DFT results

| crystal | symmetry | system | theory | remark | result |
|---|---|---|---|---|---|
| free-standing β-Ga₂O₃ (-201) slab (C2/m phase) with 6 cation layers | - | Miller indices referred to a 12.2 × 3.0 × 5.8 Å cell, 2×1 surface cell, 2 NH₃ adsorbed per 45 Å² cell on each surface | r²SCAN+rVV10 | not checked against measurements | ECN of cation layer 1 from each surface, averaged over the two sides 4.8; ECN of cation layer 2 from each surface, averaged over the two sides 4.9; ECN of cation layer 3 from each surface, averaged over the two sides 4.9 |
| BF₂ on Rh(111) | - | - | rev-vdW-DF2 | - | shortest B-Rh distance (adsorbate B, surface Rh) 2.04 Å; F-B bond length of the adsorbed species 1.34 Å |
| Ni at the coincidence interface of Rh(111) with O-terminated α-quartz SiO2(0001) | - | one solute atom per 0.81 nm², matched at 13:4 surface cells, rotated by 13.9°, SiO2 strained by -1.5% and -1.5% | PBEsol | the same calculation in r2SCAN missed its lab check; an idealized interface, with no sites tried inside the SiO2; the fracture surfaces are metastable; the bare oxygen-rich face may have a lower form | Rice-Wang change in work of separation per solute atom, solute on the Rh fracture surface (negative if embrittling) -0.58 eV |
| unsupported 6-cation-layer Hf₀.₅Zr₀.₅O₂ (101) slab cleaved from the tetragonal P42/nmc phase | - | indexed on a 3.6 × 3.6 × 5.2 Å cell, Hf and Zr in alternate planes, bare, doped with 1 Ti for Hf per 45 Å² cell, dopants in the middle layers | r²SCAN+rVV10 | not checked against measurements; the k-mesh can miss a band edge | two-surface average ionization energy (IE) 7.14 eV; E_vac − E_CBM averaged over both faces 3.63 eV; computed band gap (counting any surface states) 3.51 eV |
| the reaction Ir(C2H4)2(acac)* + O* → Ir(CH3C(O)CC(CH3)O)(C2H4)2* + OH* on Ir(211) | - | acac: acetylacetonate | optB88-vdW//rev-vdW-DF2 | this method puts whole depositions too far uphill | reaction energy at infinite separation of the adsorbed species -1.23 eV |
| aluminum nitride (AlN) | - | C_{Al} defect, charge 0, spin 1/2, about Cs symmetry, nucleus: N with 1 C at 1.49 Å and 3 Al at 1.94 to 2.00 Å, 1.49 Å from the atom with the most spin, mean of 2 alike | r²SCAN on HSE06 geometries | - | ¹⁴N nuclear quadrupole coupling constant 3.39 MHz; Voronoi atomic spin population ρ 0.041 electrons |
| amorphous InZnO_x (In/Zn = 1/5) | - | In atom (bonded to 5 O; 3.55 Å from the defect) at an O vacancy holding two H (charge 0; as two H on metals; the missing O was bonded to 3 In; nearest metals In at 2.0 Å, In at 2.3 Å, In at 2.8 Å, Zn at 3.5 Å and Zn at 3.6 Å) | HSE06 on r²SCAN geometries | such values missed their lab check, which had only other elements; a learned potential made the glass | C_Q (e²qQ/h) of ¹¹⁵In 245 MHz |
| a-Ta₃N₅ | - | reaction Ta-N + H2O → Ta-OH + H-N of one molecule with one Ta-N bond, unreacted host alone, one representative scissile bond (2.17 Å), target Ta centre bound to 7 N, leaving-group N bound to 3 Ta at 98° and 100° to the scissile bond | r²SCAN+rVV10 | a learned potential made the glass | Bader charge on the attacked Ta atom 2.57 e; atoms-in-molecules (AIM) net charge of the leaving nitrogen -1.44 e |
| IGZO (InGaZnO₄) | #10 | Cr_{Ga} defect, Ga and Zn ordered in rows, charge +2, spin 1/2, about Cs symmetry, nucleus: In with 6 O at 2.13 to 2.27 Å, 3.61 Å from the atom with the most spin, mean of 2 alike | r²SCAN on HSE06 geometries | - | Voronoi atomic spin population ρ 0.003 electrons |
| SiI2OC(CH3)(CHC(CH3)(O)) adsorbed on Si-terminated IrSi(011) (axes b < a < c) | - | - | rev-vdW-DF2 | this method missed its lab check | E_form relative to CH₄, H₂O, SiH₄, HI and H₂ gases -0.01 eV |
| CHCCHC_ad → 2 CHC_ad on Cu(111) | - | - | rev-vdW-DF2 | this method missed its lab check | reaction barrier measured from the adsorbed reactant 1.03 eV |
| zinc-blende GaAs | F-43m | O on As's site next to a vacancy of Ga, charge -1, spin 1/2, about Cs symmetry, nucleus: As with 4 Ga at 2.45 to 2.47 Å, 4.16 Å from the atom with the most spin, mean of 2 alike, the lower in isotropic coupling's size of 2 such | DD-PBE0 on HSE06 geometries | rough, as it's sensitive to the k-mesh | ⁷⁵As nuclear quadrupole coupling constant 9.36 MHz |
| H-precovered 4H-SiC(0001) surface with bilayer steps, bare only where the reaction needs open sites | - | reaction SiCl3CH3(g) → SiCl2CH3* + Cl* (dissociative adsorption; SiCl2CH3 goes to the C atom and Cl to the Si atom) at an atom of a step's edge and a top atom bonded to it (bare C and bare Si), 2.62 nm² simulation cell | RPBE//r²SCAN+rVV10 | not checked against measurements | adsorption energy before reaction (negative if bound) 0.15 eV; E(product) − E(separated reactants) -0.48 eV |
| reaction Mo(N(CH3)2)4(NH2)* → Mo(N(CH3)2)3(NH2)* + N(CH3)2* on Mo/N-terminated β-Mo2N(001) | - | - | rev-vdW-DF2 | this method missed its lab check | reaction barrier measured from the adsorbed reactant 0.16 eV |
| K atom dissolved interstitially in amorphous LaAlO₃ | - | charge state +1, averaged over cells | HSE06 on r²SCAN geometries | not checked against measurements; a learned potential made the glass | migration energy barrier to a distance of 10 Å, referenced to the lowest site 2.91 eV |
| dissociative electron attachment to gas-phase AlH₂(OSiH₃) yielding H⁻ and AlH(OSiH₃) | - | - | PBE0-D3(BJ)//ωB97X-D3(BJ) | not checked against measurements | thermochemical threshold Eth(0 K) 2.79 eV |
| gas-phase dissociative ionization e⁻ + SnEt2Cl → SnEt2 + Cl⁺ + 2 e⁻ | - | - | ωB97M-V//ωB97X-D3(BJ) | not checked against measurements | thermochemical threshold Eth(0 K) 16.08 eV |
| wurtzite-structure AlN with 8.33% of its cation sites occupied by Lu | - | (0001) film, in-plane biaxial strain +3%, a single quasi-random Al₄₄Lu₄N₄₈ configuration | r²SCAN+rVV10 | not checked against measurements | open-circuit longitudinal sound velocity along the c axis 8.91 km/s |
| a-MoO₃ with 4.1 OH/nm² (Mo native oxide model) | - | inhibitor layer of acetic acid (bound by AcOH + OH* → C2H3O2* + H2O), 1.46 nm² periodic slab model | r²SCAN+rVV10 | this method missed its lab check on layers' densities and losses; one patch of a glass that a learned potential made; the full layer is unfavourable at 200 °C and 100 Pa | differential reaction energy per molecule between coverages of 3.4 and 4.1 nm⁻² 0.46 eV |
| bilayer of a-HfO₂ on top of a-InGa₃Zn₂O₈ | - | O atom (bonded to 3 Hf at 2.02 to 2.29 Å; 2.1 Å from the defect's centre; 5.6 Å into the amorphous HfO2 from the interface) at an O vacancy (charge +2; 5.8 Å into the amorphous HfO2 from the interface) in a stack | HSE06 ΔSCF | atoms' shifts narrowly missed their lab check; one small model of the interface | defect-induced shift in the O 1s binding energy of the same atom 0.60 eV |
| H2S adsorbed on fluorinated rutile TiO2(110), with 5.2 terminal F and 5.2 bridging F per nm² | - | coverage 0.87 per nm², intact | r²SCAN+rVV10 | the gap nearly closes, so it's sensitive to the cell and method; the surface is metastable, as it has a lower form | slab deformation energy 0.01 eV; E(adsorbate in adsorbed geometry) − E(relaxed free adsorbate) 0.00 eV; adsorbate-slab interaction energy, excluding deformation energies -0.24 eV; E_ads,nl (nonlocal dispersion part of the adsorption energy) -0.11 eV; zero-point vibrational energy difference upon adsorption 0.03 eV; largest harmonic wavenumber of the adsorbed species 2708 cm⁻¹ |
| interstitial C at the 52.2° Σ75 asymmetric GB in bcc W with (3 -4 0)/(2 -11 10) planes | - | site 96 of 135, sorted from most to least stable with an ML potential, 0.66 solute atoms nm⁻² | r2SCAN | - | nearest-neighbor C-W distance (shortest) 1.97 Å; Bader-analysis charge state of the carbon solute (negative = electrons gained) -1.69 e; Voronoi cell volume of the C solute 9.6 Å^3 |
| α-PbO₂-type TiO₂ supercell of 16 formula units with 1 Ti replaced by La and another 1 by Ta | - | most stable configuration found, fully relaxed cell, P1 symmetry | r²SCAN+rVV10 | not checked against measurements; the α-PbO2-type cell is partly reconstructed; the α-PbO2-type cell's phonons weren't tested | min. lattice const. 4.611 Å; middle lattice parameter 4.959 Å; largest unit cell length 5.522 Å; cell volume per formula unit 31.56 Å^3; maximum displacement from an ideal lattice site 0.77 Å |
| dissociative attachment of a free electron to SCl₃ (gas phase, products SCl₂⁻ and Cl) | - | - | ωB97M-V//ωB97X-D3(BJ) | not checked against measurements | thermochemical threshold Eth(0 K) -1.29 eV |